## CsAcS₂ in R3m, rhombohedral
DFT (PBEsol) results
remark: without LO-TO splitting
highest Γ-point phonon frequency: 229 cm⁻¹